First-principles data

DFT (LDA) predicts that In4YN5 (space group #119) has an electronic density of states near the Fermi level (within about 0.2 eV) of 0.041 states/eV per atom.